Task: estimate the r²SCAN+rVV10 result for a 2D form of HfS4Se2Sn2 [C2/m] (3-layer-thick film).
Answer: computed Eg 0.78 eV

Q: What does optB88-vdW give for La3RhAg2In3 [P31m]?
A: The DOS within ~0.4 eV of EF is 0.900 states/eV per atom.

Q: What does r2SCAN meta-GGA give for the (11-20) face of CGaTi2 [R-3m] (t_film = 9.1 Å)?
A: The computed Eg is 0.00 eV.

Q: What does DFT-LDA give for the (11-20) surface of Sr2CN2F2 [P-3m1] (6.0 Å film)?
A: The ionisation energy is 4.13 eV.